DFT results

Compound, Space group, System, Method, Result
Li2MgCdP2, I-42d, temperature: 300, Boltzmann equation in r²SCAN, "orientationally averaged κ_lat at 300 K from r2SCAN 2.93 W/m·K; lowest principal lattice thermal conductivity at 300 K from the phonon Boltzmann equation with r2SCAN force constants 2.92 W/m·K; κph anisotropy ratio (max/min, 300 K, r2SCAN-BTE) 1.01; mean fractional phonon linewidth at T = 300 K from r²SCAN Boltzmann transport calculations 2.16 %; fractional contribution of intermode tunnelling to κph at T = 300 K from the phonon Boltzmann equation in r2SCAN 7.11 %"
chalcopyrite CdSiSb₂, -, -, r²SCAN+rVV10, mean atomic volume 29.9 Å^3/atom